compound	space group	case	method	result	experimental value
Cd$_{4}$Zn$_{2}$SSe$_{5}$	P3m1, #156	Mg dopant on a Zn site (site 2 of 2), 1 in every 6 substituted	PBEsol	calculated largest E$_{g}$ near the Fermi energy 0.676 eV; calculated energy gap between occupied and unoccupied states 0.676 eV	-
MnSe	P-3m1	neutral O interstitial, 36-atom cell	PBE0	calculated largest E$_{g}$ near the Fermi energy 1.689 eV; calculated energy gap between occupied and unoccupied states 1.689 eV; net magnetic moment of the simulation cell (spin only) 0.000 Bohr magnetons; largest local spin magnetic moment μ$_{spin}$ 4.379 Bohr magnetons	undoped MnSe (NaCl type, Fm-3m): band gap 2.5 eV